{"compound": "O₃S", "space_group": "P2₁/c", "system": "sulfur-site copper, 1/8 substitution", "method": "TASK", "net spin moment of the cell [μB]": 3, "largest spin moment on one atom [μB]": 1.184}
{"compound": "Al₅As₂Sb₃", "space_group": "R3m", "system": "neutral vacant aluminum site (site 5 of 5), cell size N_atoms = 40", "method": "r2SCAN meta-GGA", "remark": "doubtful: the moment doesn't fit the electron count, so bands are partly filled on this k-mesh", "net spin moment of the cell [μB]": 1.166, "largest spin moment on one atom [μB]": 0.379}
{"compound": "wolframite-type InVO4", "space_group": "P2/c", "system": "Hf substituting for In, 1 in 4", "method": "r2SCAN meta-GGA", "net spin moment of the cell [μB]": 1, "largest spin moment on one atom [μB]": 0.686}
{"compound": "CdCl₃Tl", "space_group": "Imma", "system": "thallium-site mercury, 1/6 substitution", "method": "DFT-LDA", "net spin moment of the cell [μB]": 0.948, "largest spin moment on one atom [μB]": 0.318}
{"compound": "Ga₃In₂P₅", "space_group": "C2", "system": "neutral phosphorus interstitial, cell size N_atoms = 30", "method": "DFT-LDA", "remark": "doubtful: the moment doesn't fit the electron count, so bands are partly filled on this k-mesh", "net spin moment of the cell [μB]": 0.852, "largest spin moment on one atom [μB]": 0.324}
{"compound": "Mo₃S₆Se₂V", "space_group": "P3m1", "system": "neutral oxygen interstitial defect, cell size N_atoms = 36", "method": "HISS", "remark": "doubtful: the cells may differ in a second way, such as a distortion that only some of them made, so their differences needn't come from the stated change", "net spin moment of the cell [μB]": 3.128, "largest spin moment on one atom [μB]": 1.205}
{"compound": "Cu₂Pt₉W", "space_group": "P4/mmm", "system": "copper-site nickel, 1/8 substitution", "method": "r2SCAN+rVV10", "remark": "doubtful", "net spin moment of the cell [μB]": 1.885}
{"compound": "alpha-MoO₃", "system": "molybdenum-site vanadium, with 25% vanadium", "method": "r2SCAN+rVV10", "net spin moment of the cell [μB]": 1, "largest spin moment on one atom [μB]": 0.556}
{"compound": "KTaO3", "space_group": "Pm-3m", "system": "Al substituting for Ta, 1 in 8", "method": "HSE06 hybrid DFT", "remark": "doubtful", "net spin moment of the cell [μB]": 0.500, "largest spin moment on one atom [μB]": 0.082}
{"compound": "NiHgF6", "space_group": "R-3", "system": "neutral Hg vacancy, 32-atom cell", "method": "vdW-DF", "net spin moment of the cell [μB]": 2, "largest spin moment on one atom [μB]": 0.237}
{"compound": "CdK₂Sn", "space_group": "Cmcm", "system": "neutral vacant tin site, cell size N_atoms = 32", "method": "r2SCAN+D3(BJ)", "remark": "doubtful: the moment doesn't fit the electron count, so bands are partly filled on this k-mesh", "net spin moment of the cell [μB]": 0.750, "largest spin moment on one atom [μB]": 0.049}
{"compound": "ClO₂SbSr", "space_group": "Cmcm", "system": "neutral vacant antimony site, cell size N_atoms = 30", "method": "DFT-LDA", "net spin moment of the cell [μB]": 0.945, "largest spin moment on one atom [μB]": 0.059}